Formula, Space group, System, Method, Remark, Result
tetragonal HfWN, "P4/nmm, No. 129", -, GGA-PBEsol, -, c33 537.4 GPa; c44 138.3 GPa; Poisson's ratio νH in the Hill approximation 0.263; aggregate compressional wave velocity VP 5.616 km/s; transverse sound velocity vt of the polycrystalline aggregate 3.187 km/s; Debye temperature (elastic) 448.4 K
tetragonal BeMgO2, "I-42d, No. 122", -, DFT-LDA, -, c33 164.6 GPa; c44 134.2 GPa; Poisson's ratio νH in the Hill approximation 0.314; aggregate compressional wave velocity VP 9.218 km/s; transverse sound velocity vt of the polycrystalline aggregate 4.803 km/s; Debye temperature (elastic) 776.9 K
hexagonal Sc3SnP2, "P6_3/mmc, No. 194", -, GGA-PBEsol, -, c33 156.4 GPa; c44 69.32 GPa; Poisson's ratio νH in the Hill approximation 0.236; aggregate compressional wave velocity VP 6.090 km/s; transverse sound velocity vt of the polycrystalline aggregate 3.579 km/s; Debye temperature (elastic) 434.4 K
tetragonal Ni9GeSb2, "P4/mmm, No. 123", -, GGA-PBEsol, -, c33 288.6 GPa; c44 91.35 GPa; Poisson's ratio νH in the Hill approximation 0.322; aggregate compressional wave velocity VP 5.620 km/s; transverse sound velocity vt of the polycrystalline aggregate 2.881 km/s; Debye temperature (elastic) 420.2 K
Ba2Cd2AsSbF2, P4mm, -, GGA-PBEsol, -, c33 53.77 GPa; c44 28.31 GPa; Poisson's ratio νH in the Hill approximation 0.271; aggregate compressional wave velocity VP 3.555 km/s; transverse sound velocity vt of the polycrystalline aggregate 1.994 km/s; Debye temperature (elastic) 229.8 K
tetragonal LuOI, "P4/nmm, No. 129", -, rVV10, -, c33 39.05 GPa; c44 11.44 GPa; Poisson's ratio νH in the Hill approximation 0.251
trigonal Cs2YScSe4, "P-3m1, No. 164", in the Cs2YScS4 lattice, GGA-PBEsol, -, c33 125.5 GPa; c44 43.63 GPa; Poisson's ratio νH in the Hill approximation 0.296; aggregate compressional wave velocity VP 4.373 km/s; transverse sound velocity vt of the polycrystalline aggregate 2.352 km/s; Debye temperature (elastic) 262.6 K
tetragonal NiRu6Al, "P4/mmm, No. 123", in the NiCu6Al lattice, r2SCAN meta-GGA, -, c33 625.5 GPa; c44 257.8 GPa; Poisson's ratio νH in the Hill approximation 0.358; aggregate compressional wave velocity VP 7.621 km/s; transverse sound velocity vt of the polycrystalline aggregate 3.583 km/s; Debye temperature (elastic) 530.9 K
tetragonal Y4AuCd, "P4/mmm, No. 123", -, GGA-PBEsol, -, c33 59.85 GPa; c44 34.40 GPa; Poisson's ratio νH in the Hill approximation 0.316; aggregate compressional wave velocity VP 3.535 km/s; transverse sound velocity vt of the polycrystalline aggregate 1.836 km/s; Debye temperature (elastic) 205.6 K
trigonal BaTeWO6, "P3, No. 143", -, GGA-PBEsol, -, c33 42.81 GPa; c44 28.57 GPa; Poisson's ratio νH in the Hill approximation 0.326; aggregate compressional wave velocity VP 3.508 km/s; transverse sound velocity vt of the polycrystalline aggregate 1.781 km/s; Debye temperature (elastic) 235.4 K
tetragonal FeRu5Si4, "P4/mmm, No. 123", -, r2SCAN meta-GGA, not the ground state, c33 463.9 GPa; c44 73.56 GPa; highest spin magnetic moment among all atomic sites 3.372 Bohr magnetons; Poisson's ratio νH in the Hill approximation 0.326; aggregate compressional wave velocity VP 6.765 km/s; transverse sound velocity vt of the polycrystalline aggregate 3.436 km/s
hexagonal HfSe, "P6_3/mmc, No. 194", -, GGA-PBEsol, -, c33 269.6 GPa; c44 150.7 GPa; Poisson's ratio νH in the Hill approximation 0.229; aggregate compressional wave velocity VP 4.798 km/s; transverse sound velocity vt of the polycrystalline aggregate 2.843 km/s; Debye temperature (elastic) 353.7 K
Ti2Zr2O, P4/mmm, on the lattice of Hf2Zr2O, BEEF-vdW, -, c33 94.98 GPa; c44 64.18 GPa; Poisson's ratio νH in the Hill approximation 0.250; aggregate compressional wave velocity VP 5.414 km/s; transverse sound velocity vt of the polycrystalline aggregate 3.124 km/s; Debye temperature (elastic) 389.1 K
hexagonal RbBeAs, "P6_3/mmc, No. 194", in the RbBeP lattice, GGA-PBEsol, -, c33 95.14 GPa; c44 21.50 GPa; Poisson's ratio νH in the Hill approximation 0.246; aggregate compressional wave velocity VP 4.952 km/s; transverse sound velocity vt of the polycrystalline aggregate 2.873 km/s; Debye temperature (elastic) 339.4 K
SnSe3, P4/nmm, -, HSE06 hybrid DFT, -, c33 18.61 GPa; c44 3.23 GPa; Poisson's ratio νH in the Hill approximation 0.267
rhombohedral TiZr3S6Se2, "R-3m, No. 166", -, r2SCAN meta-GGA, -, c33 101.7 GPa; c44 30.13 GPa; Poisson's ratio νH in the Hill approximation 0.234; aggregate compressional wave velocity VP 4.646 km/s; transverse sound velocity vt of the polycrystalline aggregate 2.739 km/s; Debye temperature (elastic) 315.3 K
hexagonal Sc3SnN2, "P6_3/mmc, No. 194", -, HSE06 hybrid DFT, -, c33 284.6 GPa; c44 96.61 GPa; Poisson's ratio νH in the Hill approximation 0.205; aggregate compressional wave velocity VP 7.321 km/s; transverse sound velocity vt of the polycrystalline aggregate 4.457 km/s; Debye temperature (elastic) 595.9 K
rhombohedral Sr4RhAg3, "R-3m, No. 166", -, r2SCAN meta-GGA, -, c33 61.09 GPa; c44 16.43 GPa; Poisson's ratio νH in the Hill approximation 0.310; aggregate compressional wave velocity VP 3.135 km/s; transverse sound velocity vt of the polycrystalline aggregate 1.645 km/s; Debye temperature (elastic) 180.8 K
hexagonal CaCu, "P6_3/mmc, No. 194", in the SrCu lattice, GGA-PBEsol, -, c33 10.49 GPa; c44 3.90 GPa; Poisson's ratio νH in the Hill approximation 0.207; aggregate compressional wave velocity VP 2.817 km/s; transverse sound velocity vt of the polycrystalline aggregate 1.712 km/s; Debye temperature (elastic) 181.7 K
trigonal NbMoAlC, "P-3m1, No. 164", -, GGA-PBEsol, -, c33 326.6 GPa; c44 152.9 GPa; Poisson's ratio νH in the Hill approximation 0.238; aggregate compressional wave velocity VP 7.265 km/s; transverse sound velocity vt of the polycrystalline aggregate 4.262 km/s; Debye temperature (elastic) 588.5 K
tetragonal Ca4Rh2Au2CN, "I4/mmm, No. 139", -, r2SCAN meta-GGA, -, c33 323.0 GPa; c44 26.37 GPa; Poisson's ratio νH in the Hill approximation 0.284; aggregate compressional wave velocity VP 4.546 km/s; transverse sound velocity vt of the polycrystalline aggregate 2.498 km/s; Debye temperature (elastic) 309.0 K
trigonal W2IrCo2Si4, "P3m1, No. 156", -, r2SCAN meta-GGA, -, c33 349.9 GPa; c44 81.90 GPa; Poisson's ratio νH in the Hill approximation 0.326; aggregate compressional wave velocity VP 5.753 km/s; transverse sound velocity vt of the polycrystalline aggregate 2.923 km/s; Debye temperature (elastic) 399.5 K
hexagonal Pd2Ge, "P-62m, No. 189", -, GGA-PBEsol, -, c33 179.1 GPa; c44 87.70 GPa; Poisson's ratio νH in the Hill approximation 0.385; aggregate compressional wave velocity VP 4.737 km/s; transverse sound velocity vt of the polycrystalline aggregate 2.050 km/s; Debye temperature (elastic) 281.2 K
tetragonal Ir4Cd3Si, "I4/mmm, No. 139", -, GGA-PBEsol, -, c33 232.8 GPa; c44 43.10 GPa; Poisson's ratio νH in the Hill approximation 0.389; aggregate compressional wave velocity VP 4.216 km/s; transverse sound velocity vt of the polycrystalline aggregate 1.795 km/s; Debye temperature (elastic) 243.2 K
hexagonal Zr4PbC2Se, "P-6m2, No. 187", -, r2SCAN meta-GGA, -, c33 253.7 GPa; c44 91.35 GPa; Poisson's ratio νH in the Hill approximation 0.233; aggregate compressional wave velocity VP 5.683 km/s; transverse sound velocity vt of the polycrystalline aggregate 3.352 km/s; Debye temperature (elastic) 425.1 K
Ba2PtHgN, P4/mmm, -, DFT-LDA, -, c33 262.9 GPa; c44 24.00 GPa; Poisson's ratio νH in the Hill approximation 0.321; aggregate compressional wave velocity VP 3.378 km/s; transverse sound velocity vt of the polycrystalline aggregate 1.734 km/s; Debye temperature (elastic) 198.7 K
hexagonal WRh3, "P6_3/mmc, No. 194", -, HSE06 hybrid DFT, -, c33 584.6 GPa; c44 139.4 GPa; Poisson's ratio νH in the Hill approximation 0.300; aggregate compressional wave velocity VP 5.994 km/s; transverse sound velocity vt of the polycrystalline aggregate 3.205 km/s; Debye temperature (elastic) 444.1 K
trigonal SnHg2STe2, "P3m1, No. 156", -, r2SCAN meta-GGA, -, c33 46.06 GPa; c44 14.11 GPa; Poisson's ratio νH in the Hill approximation 0.344; aggregate compressional wave velocity VP 2.706 km/s; transverse sound velocity vt of the polycrystalline aggregate 1.318 km/s; Debye temperature (elastic) 137.8 K
K2ZrF6, P-62m, -, r2SCAN meta-GGA, -, c33 139.7 GPa; c44 21.57 GPa; Poisson's ratio νH in the Hill approximation 0.294; aggregate compressional wave velocity VP 5.045 km/s; transverse sound velocity vt of the polycrystalline aggregate 2.726 km/s; Debye temperature (elastic) 377.7 K
tetragonal Mg4Ta2Pd3Pt3, "P4/mmm, No. 123", -, GGA-PBEsol, -, c33 171.3 GPa; c44 97.36 GPa; Poisson's ratio νH in the Hill approximation 0.300; aggregate compressional wave velocity VP 4.403 km/s; transverse sound velocity vt of the polycrystalline aggregate 2.354 km/s; Debye temperature (elastic) 313.5 K
tetragonal Sc5Sb4S, "I4/mmm, No. 139", -, r2SCAN meta-GGA, -, c33 170.6 GPa; c44 33.48 GPa; Poisson's ratio νH in the Hill approximation 0.246; aggregate compressional wave velocity VP 5.090 km/s; transverse sound velocity vt of the polycrystalline aggregate 2.954 km/s; Debye temperature (elastic) 338.4 K
tetragonal ScPt6Cd, "P4/mmm, No. 123", in the ScPt6Zn lattice, HSE06 hybrid DFT, -, c33 344.0 GPa; c44 122.4 GPa; Poisson's ratio νH in the Hill approximation 0.344; aggregate compressional wave velocity VP 4.604 km/s; transverse sound velocity vt of the polycrystalline aggregate 2.247 km/s; Debye temperature (elastic) 303.6 K